Simulation summary

Calculations on FeNi₃ [I4/mmm, No. 139] with MACE-MPA-0 (machine-learned potential) yield an E_form of -0.08 eV/atom.